Computed values

optB86b-vdW gives BiAlO₃ (space group R32) a CBM effective mass of 0.59 m_0.
DFT (LDA) gives MgGeO₂ (space group Pm) a CBM effective mass of 0.38 m_0.
DFT-PBEsol predicts that ilmenite NaBiO3 (space group R-3) has a CBM effective mass of 0.35 m_0.
DFT-PBE predicts that zirconium titanate (space group Pmn2₁) has a CBM effective mass of 0.97 m_0.
DFT-r2SCAN gives In4AlPAs4 (space group Cm) a CBM effective mass of 0.05 m_0.
DFT-PBEsol predicts that MgSn₂O₅ (space group Cmcm) has a CBM effective mass of 0.27 m_0.
DFT-PBE gives Sc₅GaN₆ (space group C2/m) (+4.5% shear strain between [001] and [010]) (remark: doubtful: the gap is so narrow that the bands may be inverted) a CBM effective mass of 0.24 m_0.
DFT-PBEsol gives bismuth tetrathiophosphate (space group Cmcm) (remark: doubtful) a CBM effective mass of 0.44 m_0.